Calculated properties

With DFT-r2SCAN, we obtain for an In atom (with a share of the trapped electrons; neighbours O at 2.12, 2.14 and 2.17 Å; nearest metal Zn at 2.62 Å; 2.55 Å from the defect) at interstitial H (charge -1; as a hydroxyl; nearest metals In at 2.6 Å, Zn at 2.6 Å, Ga at 2.7 Å, Ga at 2.8 Å and In at 3.0 Å) in amorphous-phase InGaZnO4 (remark: not checked against measurements; a learned potential made the glass; metals trap two of the electrons, and in HSE06 such forms are almost never as stable as charge +1; includes a lasting rearrangement of the glass; without the cell's charged background, about 0.2 eV higher per unit of positive charge; with the core hole its sign may differ) an initial-state In 1s core-level binding energy shift relative to the In average in the defect-free film of 0.16 eV and a change in the atom's initial-state In 1s binding energy on introducing the defect of 0.23 eV.